According to r²SCAN, hexagonal TiB$_2$ (uniaxial [1-100] strain of +2.4%) has a resistivity at 300 K of 7.4 μΩ cm. Measurements on unstrained TiB2 (C32 hexagonal, P6/mmm) find a resistivity of 9 μΩ cm.